Calculations on ordered Hf0.25Zr0.75O2 in No. 38 ((001) in-plane biaxial strain of +1.5%) with DFT-PBE yield a longest distance from Hf to its first shell of neighbours of 2.082 Å and a strain normal to the (001) plane of -0.563 %.
With DFT-PBEsol, we obtain for ordered Hf0.5Zr0.5O2 in No. 7 ((010) in-plane biaxial strain of +1%) a longest distance from Hf to its first shell of neighbours of 2.225 Å and a strain normal to the (010) plane of -0.696 %.
Calculations on NbZrHf2N4 in No. 10 ((001) in-plane biaxial strain of +1.2%) with DFT-PBE yield a longest distance from Hf to its first shell of neighbours of 2.246 Å and a strain normal to the (001) plane of -1.078 %.
Calculations on SnHfO4 in No. 11 ((010) in-plane biaxial strain of +0.5%) with DFT-PBEsol yield a longest distance from Hf to its first shell of neighbours of 2.350 Å and a strain normal to the (010) plane of -0.387 %.
Calculations on ordered Hf0.25Zr0.25Ti0.5Si in No. 6 ((001) in-plane biaxial strain of +2.4%) with DFT-PBEsol yield a longest distance from Hf to its first shell of neighbours of 2.811 Å and a strain normal to the (001) plane of -1.941 %.
With DFT (r2SCAN), we obtain for ordered Hf0.5Zr0.5N in No. 59 ((001) in-plane biaxial strain of +1%) a longest distance from Hf to its first shell of neighbours of 2.275 Å and a strain normal to the (001) plane of -0.521 %.
With DFT-PBE, we obtain for m-hafnia (uniaxial [010] strain of +1.6%) a longest distance from Hf to its first shell of neighbours of 2.284 Å and a mean transverse strain of -0.625 %.
Calculations on Hf2SnGeO8 in Cmmm (+0.75% biaxial strain in the (010) plane) with DFT (r2SCAN) yield a longest distance from Hf to its first shell of neighbours of 2.085 Å.